Calculated properties

DFT-HSE06 run on InAl5As6 (space group No. 146), neutral vacant As site (Va_As) (site 3 of 4), calculated in a cell of 24 atoms finished: theoretical gap between filled and empty levels = 0.000 eV, largest spin moment on one atom = 0.081 μB
BEEF-vdW run on AlB2P3 (space group No. 186), B-site Ge (Ge_B) (site 2 of 2), sublattice concentration 1/16 finished: theoretical gap between filled and empty levels = 0.000 eV
DFT-HSE06 run on TaP (space group No. 109) finished: theoretical gap between filled and empty levels = 0.034 eV
DD-r2SCANH run on Al4CO4 (space group No. 36), Al-site Pb (Pb_Al) (site 3 of 3), 6.25% Pb doping finished: theoretical gap between filled and empty levels = 3.206 eV, net spin moment of the cell = 1 μB, largest spin moment on one atom = 0.267 μB
DD-RSH-CAM run on SrMoO4 (space group No. 15), Mo-site Zr (Zr_Mo), sublattice concentration 1/4 finished: theoretical gap between filled and empty levels = 4.251 eV, net spin moment of the cell = 2 μB, largest spin moment on one atom = 0.758 μB
DFT (LDA) run on ordered AlAs0.25Sb0.75 (space group No. 156), neutral vacant As site (Va_As), calculated in a cell of 72 atoms finished: theoretical gap between filled and empty levels = 0.000 eV
DFT-HSE06 run on InGaTe3 (space group P21/c), Sn substituting for Ga, 1 in 8 finished: theoretical gap between filled and empty levels = 0.000 eV
DFT-r2SCAN run on ordered Cd0.875Hg0.125S0.75Te0.25 (space group No. 156), neutral vacant Te site (Va_Te) (site 2 of 2), calculated in a cell of 48 atoms finished: theoretical gap between filled and empty levels = 0.000 eV
DFT-HSE06 run on LiCl2 (space group No. 2), Li-site Mg (Mg_Li), sublattice concentration 1/8 finished: theoretical gap between filled and empty levels = 2.389 eV, net spin moment of the cell = 1 μB, largest spin moment on one atom = 0.475 μB
DFT-PBEsol run on RbKAuP (space group No. 38), P-site Si (Si_P) (4-fold site), sublattice concentration 1/8 finished: theoretical gap between filled and empty levels = 0.087 eV
BLYP run on K2CaCdSb2 (space group P-4m2), Sn substituting for Sb, 1 in 8 finished: theoretical gap between filled and empty levels = 0.000 eV
DFT-HSE06 run on ZrS3, S-site Cl (Cl_S) (3-fold site) in a sheet, 16.7% Cl doping finished: theoretical gap between filled and empty levels = 0.000 eV
optB88-vdW run on AgAuS (space group No. 11), S-site P (P_S), sublattice concentration 1/12 finished: theoretical gap between filled and empty levels = 0.000 eV
DFT-HSE06 run on rhombohedral CdSnO3, Cd-site P (P_Cd), sublattice concentration 1/8 finished: theoretical gap between filled and empty levels = 0.000 eV
DFT-HSE06 run on Ba2V3O9 (space group No. 4) finished: theoretical gap between filled and empty levels = 2.886 eV
DFT-PBEsol run on ordered ZnSn0.5Si0.5As2 (space group No. 121), neutral native Si interstitial (Si_i), calculated in a cell of 32 atoms (remark: doubtful: the cell, or its vacuum, may be too small for this result) finished: theoretical gap between filled and empty levels = 0.000 eV
DFT (LDA) run on 2H-CrS2 (space group P63/mmc), neutral S interstitial, 24-atom cell finished: theoretical gap between filled and empty levels = 0.000 eV
DFT-HSE06 run on In2GaAl3P6 (space group No. 156), neutral vacant P site (Va_P) (site 1 of 6), calculated in a cell of 36 atoms finished: theoretical gap between filled and empty levels = 0.000 eV, largest spin moment on one atom = 0.107 μB
DFT-HSE06 run on SnSi4C (space group No. 156), C-site N (N_C), sublattice concentration 1/4 finished: theoretical gap between filled and empty levels = 0.000 eV
DFT-PBEsol run on CaAs2 (space group No. 62), As-site Te (Te_As) (7-fold site), sublattice concentration 1/16 finished: theoretical gap between filled and empty levels = 0.000 eV
DFT-HSE06 run on wolframite-type MgMoO4 (space group No. 13), O-site P (P_O) (next to 1 Mg and 2 Mo), 12.5% P doping finished: theoretical gap between filled and empty levels = 1.147 eV, net spin moment of the cell = 1 μB, largest spin moment on one atom = 0.811 μB
DSH run on ordered In0.25Ga0.25Al0.5N (space group No. 112), neutral vacant Al site (Va_Al) (site 1 of 2), calculated in a cell of 32 atoms finished: theoretical gap between filled and empty levels = 1.116 eV, net spin moment of the cell = 3 μB, largest spin moment on one atom = 0.609 μB
DFT-HSE06 run on FePSe (space group P21/c) (remark: doubtful: the cells may differ in a second way, such as a distortion that only some of them made, so their differences needn't come from the stated change) finished: theoretical gap between filled and empty levels = 1.180 eV
AM05 run on SrGaP (space group No. 62), P-site Te (Te_P), sublattice concentration 1/8 finished: theoretical gap between filled and empty levels = 0.000 eV
DFT-HSE06 run on Ag2CoAlF7 weberite (remark: doubtful: two programs disagree under PBEsol) finished: theoretical gap between filled and empty levels = 3.098 eV
WC run on ordered In0.5Al1.5BAs3 (space group No. 1), Al-site Pb (Pb_Al) (site 2 of 3), sublattice concentration 1/6 finished: theoretical gap between filled and empty levels = 0.000 eV
DFT-r2SCAN run on NaTlO (space group No. 59), Tl-site Mn (Mn_Tl), sublattice concentration 1/8 (remark: doubtful: the moment doesn't fit the electron count, so bands are partly filled on this k-mesh) finished: theoretical gap between filled and empty levels = 0.000 eV
DFT-HSE06 run on AgInSe2 (space group R-3m), Mn substituting for Ag, 14.3% Mn (remark: doubtful: the moment doesn't fit the electron count, so bands are partly filled on this k-mesh) finished: theoretical gap between filled and empty levels = 0.000 eV, net spin moment of the cell = 5 μB, largest spin moment on one atom = 4.665 μB
DSH run on NaSr2InBr6 (space group No. 146), neutral vacant Sr site (Va_Sr) (site 2 of 2), calculated in a cell of 30 atoms finished: theoretical gap between filled and empty levels = 2.398 eV
vdW-DF2 run on In2AlAs3 (space group No. 5), In-site Hg (Hg_In) (site 3 of 3), 12.5% Hg doping finished: theoretical gap between filled and empty levels = 0.000 eV
WC run on PtS (space group P42/mmc), Mo substituting for Pt, 25% Mo (remark: doubtful: the cells may differ in a second way, such as a distortion that only some of them made, so their differences needn't come from the stated change) finished: theoretical gap between filled and empty levels = 0.000 eV
DFT-r2SCAN run on Cu2CoGeS4 (space group No. 121), Ge-site Ga (Ga_Ge), sublattice concentration 1/4 (remark: not the ground state; doubtful: the moment doesn't fit the electron count, so bands are partly filled on this k-mesh) finished: theoretical gap between filled and empty levels = 0.000 eV, theoretical widest gap near the Fermi level = 0.209 eV